DFT results

the gas-phase dissociative ionization e⁻ + GaCl2(hmds) → GaCl2 + hmds⁺ (rearranged) + 2 e⁻, hmds: bis(trimethylsilyl)amido
functional: ωB97M-V//ωB97X-D3(BJ)
remark: not checked against measurements
thermochemical threshold at 0 K: 9.51 eV

GaN (space group P6_3mc) doped with 6.1×10²⁰ cm⁻³ of B replacing 1.39% of the Ga atoms, periodic array of neutral dopants, at the undoped r2SCAN lattice, no spin-orbit coupling
functional: TASK on r2SCAN geometries
remark: not checked against measurements
no. of free carriers per dopant (host conduction or valence band): 0.00

AlN(0001) with 75% F coverage relative to the top-layer Al sites, surface Al atom (bonded to 3 N and F; 1.8 Å below the adsorbate-free surface's top heavy atom) beside intact adsorbed H2O, coverage 1.00 per nm²
functional: r2SCAN ΔSCF on r2SCAN+rVV10 geometries
remark: its lab check passed, but had no case like this; the slab has an unscreened polarization field; the slab's own field lowers the top's lines by roughly 0.55 eV against the substrate's; a bond of the surface opens
E<sub>B</sub>(Al 2p3/2) − E<sub>B</sub>(substrate Al 2p3/2): 1.00 eV
Al 2p3/2 CLS in the initial-state approximation, relative to the substrate peak: 0.72 eV

clean Al(111), C atom (in CO; bonded to O, and to Al of the surface) of the adsorbed product of the step W(CO)6 → W(CO)5* + CO*, coverage 0.91 per nm²
functional: r2SCAN ΔSCF on r2SCAN+rVV10 geometries
remark: its lab check passed, but had no case like this; the product may have lower forms
C 1s binding energy (referenced to the Fermi level, calibrated to one measured line): 285.85 eV

clean Mo(110), band of the antisymmetric Mo-O stretch of O bonded to C and three Mo (one mode per cell) at the reacting site before the step OMe* → O* + CH3* (earlier: OMe is adsorbed alone), 1.1 nm² cell
functional: rev-vdW-DF2
remark: such values missed their lab check in r2SCAN+rVV10
harmonic vibrational wavenumber ν̃: 319 cm-1

HfSiO4 (space group I41/amd), Si on Hf's site next to Si on Hf's site, charge +2, C1 symmetry, local vibrational mode: the 2nd highest of 4 found about its light atoms, in a phonon gap
functional: DFT-r2SCAN
remark: its lab check passed, but had no case like this; further local modes may be missing
harmonic isotope shift for ²⁸Si → ³⁰Si at both Si atoms of the defect: -5.3 cm-1

OH-terminated α-cristobalite SiO<sub>2</sub>(101) bearing 4.9 single Si–OH groups per square nanometer, C atom (in C2H4Al; bonded to 2 H, C and Al; one of 2 alike) of the adsorbed product of the step O-AlEt2* → O-Al(CH2CH2)* + C2H6 (earlier: AlEt3 monomer binds at O-H and loses Et as C2H6), coverage 0.61 per nm²
functional: HSE06 ΔSCF on r2SCAN+rVV10 geometries
remark: not checked against measurements; the product may have lower forms
C 1s binding energy shift relative to C bonded to 2 H, C and Al in gas-phase triethylaluminum: -0.94 eV

silicon carbide (space group F-43m), Na interstitial at the C-core Lomer dislocation, Burgers vector 1/2⟨110⟩, line along ⟨110⟩, glide plane (001), core structure: 5/7 ring, one defect per 12.3 Å of line
functional: HSE06 on r2SCAN geometries
remark: the same calculation in r2SCAN missed its lab check in Si; the crystal between the cell's cores is strongly sheared
defect–dislocation binding energy at E<sub>F</sub> = E<sub>V</sub> + 0.34 eV, positive for attraction: 4.83 eV
defect–dislocation binding energy at E<sub>F</sub> = E<sub>V</sub> + 2.18 eV, positive for attraction: 4.83 eV

HfO<sub>2</sub> (polar orthorhombic, No. 29) doped with Ca and W on 3.12% and 3.12% of the cation sites respectively, stress-free, one quasi-random Hf30CaWO64 cell, single domain, axis 1 the long one and 3 along the polarization as counted from fluorite
functional: DFT-HSE06
remark: not checked against measurements
stiffness coefficient C11: 330 GPa
stiffness coefficient C22: 403 GPa
stiffness coefficient C33: 394 GPa
stiffness coefficient C23: 126 GPa
stiffness coefficient C13: 90 GPa
stiffness coefficient C12: 125 GPa

a single Zn adatom on bare GaAs(110)
functional: transition-state theory on rev-vdW-DF2 with r2SCAN+rVV10's prefactor
remark: the same calculation in r2SCAN+rVV10 missed its lab check on barriers
single-path hopping rate in the most favorable direction at 25 °C: 36000 s⁻¹
single-path hopping rate in the most favorable direction at 100 °C: 1.5e+06 s⁻¹
single-path hopping rate in the most favorable direction at 250 °C: 1e+08 s⁻¹
single-path hopping rate in the most favorable direction at 400 °C: 1e+09 s⁻¹

the reaction Ta(CH3)3Cl2* + Al* → Ta(CH3)3Cl* + AlCl* on Al-terminated Al3Ta(110) precovered with 17.2 Al per nm², 1.4 nm² cell
functional: optB88-vdW//rev-vdW-DF2
remark: the same calculation in rev-vdW-DF2 missed its lab check on clean surfaces' barriers; a lower path, on which other bonds change too, may exist
E<sub>act</sub> vs. separately adsorbed reactants: 0.59 eV

Bi3SbTe6 (space group R-3m), B on Te's site, an ordered alloy, on the 3a site with 6 Bi neighbours at a mean 3.26 Å
functional: DD-RSH-CAM
remark: spin-orbit coupling matters here, and is left out; a charge may not be stable; this method missed its lab check
(1+/3-) thermodynamic transition level above the valence band edge: 0.26 eV
(1+/3-) thermodynamic transition level below the conduction band edge: 0.30 eV

Ag diffusion along the Σ5 (001) twist grain boundary in fcc Cu
functional: DFT-PBEsol
remark: the same calculation in r2SCAN missed its lab check
activation enthalpy of diffusion in the [310] direction, including any defect formation enthalpy: 1.01 eV
activation enthalpy of diffusion in the [-130] direction, including any defect formation enthalpy: 1.14 eV
activation energy in the easiest direction minus the bulk value: -0.91 eV
Q<sub>gb</sub>,min − Q<sub>bulk</sub> + E<sub>seg</sub>: -1.42 eV

a-Al<sub>2</sub>O<sub>3</sub>/a-In<sub>3</sub>GaZn<sub>2</sub>O<sub>8</sub> stack, O atom (bonded to 2 Al at 1.70 to 1.72 Å with an angle of 145°; 2.6 Å from the defect's centre; 1.8 Å into the amorphous Al2O3 from the interface) at an O vacancy (charge 0; 0.6 Å into the amorphous In3GaZn2O8 from the interface) in a stack
functional: r2SCAN ΔSCF on HSE06 geometries
remark: atoms' shifts narrowly missed their lab check; one small model of the interface
O 1s binding energy shift with respect to the same atom without the defect: 0.06 eV

adsorbed CH<sub>3</sub>OH on Rh(211) bearing 1.7 preadsorbed 1,1,1,5,5,5-hexafluoroacetylacetonate (hfac) groups per nm², 1.78 nm² cell, hfac: hexafluoroacetylacetonate
functional: r2SCAN+rVV10//rev-vdW-DF2
remark: the same calculation in rev-vdW-DF2 missed its lab check on clean surfaces; the layer has a lower arrangement that the search missed; the search may have missed a lower arrangement of the layer; the slab's lower magnetic state isn't used; the clean surface's cell may differ in width
E<sub>ads</sub> − E<sub>ads</sub>(clean surface), positive if weaker: -0.41 eV

third transition state in the aqueous cleavage of the Ti-N bond of Ti(OH)3-NHTi(OH)3 (a cluster model of the oxidised surface of a nitride of Ti) by H2SO4, 3 further explicit waters, etchant at 1 mol/L, its parts already together, a path on which the metal first binds the new group; at this point: Ti-N breaks
functional: B3LYP-D4/C-PCM
Ti(central)–N(leaving) bond length: 3.024 Å
absolute value of the imaginary frequency: 78 cm-1

rhodium silicide (space group Pnma), one Ar atom captured by the Si monovacancy, Ar next to 6 Rh and 4 Si
functional: DFT-r2SCAN
remark: rough, from a coarse k-mesh
trace of the relaxation volume tensor: 11.2 Å3

amorphous SiO2 on amorphous InGaZnO4 (model 2), added F atom (bonded to 1 Sn at 2.10 Å, 1 Ga at 2.12 Å and 1 Zn at 2.18 Å; 5.9 Å into the amorphous InGaZnO4 from the interface) at Sn on Ga's site with added F (charge 0; 5.0 Å into the amorphous InGaZnO4 from the interface) in a stack
functional: r2SCAN ΔSCF on HSE06 geometries
remark: atoms' shifts narrowly missed their lab check; one small model of the interface
F 1s core level to amorphous InGaZnO<sub>4</sub> VBM energy separation (calibrated to one measured peak): 683.03 eV

amorphous In-Ga-Zn oxide (In:Ga:Zn = 3:1:2), O atom (neighbours Ga at 1.85 Å (which has 3 O), Zn at 1.95 Å (4 O), In at 2.08 Å (5 O); 3.04 Å from the defect) at an O vacancy with one H 2.2 Å away (charge 0; as H on metal; the missing O was bonded to 2 In and 1 Ga; the metals nearest to the vacant site are Ga at 1.7 Å, In at 2.0 Å, In at 2.4 Å, Ga at 3.4 Å and Zn at 3.5 Å)
functional: HSE06 on r2SCAN geometries
remark: a learned potential made the glass; this form is never the stable one in HSE06
s contribution to the local spin moment in the PAW sphere: 0.006 electrons
p-projected spin density integrated over the atomic PAW sphere: 0.041 electrons

hydroxylated (-111) surface of monoclinic ZrO<sub>2</sub> with 4.5 bridging OH groups per nm², N atom (bonded to H and 2 C; donating an H bond to O) of intact adsorbed pyrrole, coverage 0.75 per nm²
functional: r2SCAN ΔSCF on r2SCAN+rVV10 geometries
remark: not checked against measurements
core-level N 1s binding-energy shift (relative to N bonded to H and 2 C in gaseous pyrrole): -1.38 eV
initial-state part of the N 1s shift (relative to N bonded to H and 2 C in gaseous pyrrole): 0.08 eV
final-state (screening) part of the N 1s shift (relative to N bonded to H and 2 C in gaseous pyrrole): -1.46 eV

OH-terminated anatase TiO<sub>2</sub>(001) (4.7 terminal OH nm⁻²), C atom (in C3H9O3Ti; bonded to 3 H and O; one of 3 alike) of the adsorbed product of the step O-H* + Ti(OMe)4 → O-Ti(OMe)3* + MeOH, coverage 0.78 per nm²
functional: r2SCAN ΔSCF on r2SCAN+rVV10 geometries
remark: its lab check passed, but had no case like this; the real surface's full reconstruction is left out; the product may have lower forms
C 1s binding energy (referenced to the vacuum level of the adsorbate-free surface, calibrated to one measured line): 291.75 eV

beta-gallium(III) oxide (space group C2/m), substitutional Cd impurity at the Ga site, octahedral Ga site, charge -1, no free-carrier scattering, 1e20 defects/cm³
functional: HSE06 (partly with r2SCAN force constants) + T-matrix and Boltzmann transport
remark: the same calculation in r2SCAN missed its lab check on dopants that give free carriers; the longest shear waves are probably too slow
mean phonon-defect scattering rate at 1 THz (mass perturbation only): 0.032 ns⁻¹

diamond C(111):H surface (one H per top-layer C), band of the C-H stretch of CH bonded to three C (5 modes per cell) at the reacting site before the step C-H* + Hf(NMe2)4 → C-Hf(NMe2)3* + HNMe2, 0.9 nm² cell
functional: rev-vdW-DF2
remark: not checked against measurements
IR intensity per cell with the field normal to the surface: 65 km/mol

hexagonal SiC (4H, P6₃mc) with 3.0×10²¹ S atoms/cm³ occupying 6.25% of the C positions, periodic array of neutral dopants, site beside 4 Si (hexagonal), at the undoped r2SCAN lattice, site symmetry 3m, no spin-orbit coupling
functional: TASK on r2SCAN geometries
remark: not checked against measurements; the structure may be peculiar to so small a cell; another form is close in energy, and other methods may prefer it
doping-induced valence band edge shift (aligned at the host cores): -0.104 eV
band-unfolding weight of the VBM state: 97 %
VBM weight on S: 12 %

atomic P on the ferromagnetic Ni(111) surface, 2.1 P atoms/nm², most stable site
functional: rev-vdW-DF2
largest atomic displacement in the host lattice: 0.06 Å
lattice distortion energy of the host: 0.05 eV

clean (111) face of In<sub>2</sub>O<sub>3</sub> in the bixbyite structure, etch step *InCl2 + HCl(g) → *InCl2-Cl + H (on 1 O) (HCl splitting its H-Cl bond; once the site has reacted with 2 HCl), 1.78 nm² cell
functional: r2SCAN+rVV10
remark: the reference surface relaxed to a lower form
E<sub>HOMO</sub> (slab, before reaction, vs. vacuum): -6.68 eV
slab LUMO energy vs. vacuum before the reaction step: -5.35 eV
Δμ<sub>z</sub> per cell (TS − initial surface, z pointing out of the surface): -0.41 e Å

gas-phase reaction Mo(CH2CHCH2)Cp(CO)2 + SiH<sub>2</sub>Cl<sub>2</sub> → MoHCp(CO)2 + SiHCl<sub>2</sub>CH<sub>2</sub>CHCH<sub>2</sub>
functional: ωB97M-V//ωB97X-D3(BJ)
remark: not checked against measurements; part of the path wasn't followed, so the barrier may be higher
enthalpic barrier at 298 K from infinitely separated reactants along the singlet reaction path: 135.0 kJ mol⁻¹

amorphous-phase La<sub>2</sub>Si<sub>2</sub>O<sub>7</sub>, reaction Si-O + NH3 → Si-NH2 + H-O of one molecule with one Si-O bond, at one 1.63 Å bond picked for a low transition state, with the attacked Si bonded to 4 O, and the leaving O to 1 Si and 2 La at angles of 100° and 130° to the bond, in the product
functional: r2SCAN+rVV10
remark: a learned potential made the glass; other bonds change too
QTAIM charge of the attacked Si center: 3.18 e
AIM charge on the departing oxygen atom: -1.34 e
Bader charge of the molecule-derived N: -1.60 e
Bader effective charge of the H atom that undergoes transfer: 0.63 e

hydroxylated (-111) surface of monoclinic HfO<sub>2</sub> (2.3 terminal OH/nm², 2.3 bridging OH/nm², 2.3 H<sub>2</sub>O/nm²), N atom (in C8H25N4Sn; bonded to H, 2 C and Sn) of reacted Sn(NMe2)4 (turned into C8H25N4Sn (with H from the slab, on Hf and O)), coverage 0.76 per nm²
functional: HSE06 ΔSCF on r2SCAN+rVV10 geometries
remark: not checked against measurements; other products may be lower
N 1s core-level shift (CLS) referenced to N with 2 C and one Sn as bonded neighbors in the isolated Sn(NMe2)4 molecule: 1.49 eV

zinc-blende gallium antimonide (space group F-43m), substitutional As impurity at the Ga site
functional: r2SCAN+rVV10 with HSE06 band edges
remark: an unsure finite-size correction; unreliable, as a larger cell changes the relaxation energy greatly
lattice relaxation energy for electron capture by the +1 charge state: 0.12 eV

Ga-doped polar orthorhombic ZrO<sub>2</sub> (Pca2₁) with Ga on 6.25% of cation sites and charge-compensating vacancies on 1.56% of O sites, clamped to the polar phase's (111) plane at +1% biaxial strain, in its own lowest orientation, one quasi-random Zr30Ga2O63 cell
functional: HSE06 on r2SCAN+rVV10 geometries
remark: not checked against measurements
energy of the highest filled state with respect to the polar Pca2_1 film's, with the anions as the alignment reference: 0.00 eV
CBM position referenced to the CBM of the polar Pca21 film, using anion alignment: 0.00 eV

a-In-Ga-O (cation ratio In:Ga = 1:2), O atom (bonded to 4 In; 3.00 Å from the defect) at interstitial H (charge -1; as H on metal; nearest metals Ga at 1.8 Å, In at 2.1 Å, In at 2.4 Å, In at 3.3 Å and Ga at 3.5 Å)
functional: LAK on r2SCAN geometries
remark: such values missed their lab check; a learned potential made the glass; usually not the lowest form at this charge; includes a lasting rearrangement of the glass
¹⁷O C_Q: 4.00 MHz